{"formula": "HfO₂", "sg": "Pca2₁", "case": "Ti_Hf-Hᵢ associate, charge -3, spin 1, about C1 symmetry, nucleus: Hf with 7 O at 2.05 to 2.22 Å, 3.46 Å from the atom with the most spin", "xc": "r2SCAN on HSE06 geometries", "remark": "the electron may be partly the host's own", "net spin on the atom (in its Voronoi cell) [electrons]": 0.011}
{"formula": "4H-SiC", "sg": "P6₃mc", "case": "C_Si-Cᵢ associate, 4H polytype, charge +1, spin 1/2, on the quasi-cubic site of Si, about Cs symmetry, nucleus: C with 1 C at 1.47 Å and 3 Si at 1.92 to 2.04 Å, 2.41 Å from the atom with the most spin", "xc": "r2SCAN on HSE06 geometries", "net spin on the atom (in its Voronoi cell) [electrons]": 0.023}